Computed values

fluorite NpO₂ by r2SCAN shifted to the HSE06 gap → onset of direct absorption at 10 per μm 3.04 eV, direct absorption at 589 nm 0.00 per μm, efficiency of an ideal solar cell 0.5 μm thick by direct absorption 4.0 %
Au₃Cs₃K in No. 12 by DFT (r2SCAN) → electrons outside the atoms per formula unit 0.08